Zr-Cu-In compound ZrCuIn in P63/mmc by r2SCAN => ρ0 × λ (∥ c) 35.14 10⁻¹⁶ Ω m²
yttrium gallium selenide (Y2Ga2Se) in R-3m by PBEsol => ρ0 × λ (∥ c) 23.39 10⁻¹⁶ Ω m², Poisson's ratio (Voigt–Reuss–Hill average) 0.220, polycrystalline longitudinal sound velocity 5.005 km s⁻¹, transverse acoustic velocity vT in polycrystalline form 2.999 km s⁻¹, Debye temperature from elastic wave velocities 355.6 K
Ca2Rh3Sb in R-3m by r2SCAN => ρ0 × λ (∥ c) 15.65 10⁻¹⁶ Ω m²
barium nickel silver nitride (Ba2NiAgN) in P4/mmm by r2SCAN => ρ0 × λ (∥ c) 14.26 10⁻¹⁶ Ω m²